{"compound": "Ge7S2SeTe4", "space_group": "R3m", "system": "+1.6% equibiaxial strain in (0001)", "method": "SevenNet-l3i5 (machine-learned potential)", "average volume per atom [Å³/atom]": 25.8}
{"compound": "MgSnSi2O6", "space_group": "R-3", "method": "r2SCAN+rVV10", "average volume per atom [Å³/atom]": 12.4}
{"compound": "Ti2Te", "space_group": "P63/mmc", "method": "PET-OMat-S (machine-learned potential)", "average volume per atom [Å³/atom]": 20.3}
{"compound": "NiCu4Al2", "space_group": "R-3m", "method": "SevenNet-l3i5 (machine-learned potential)", "average volume per atom [Å³/atom]": 12.6}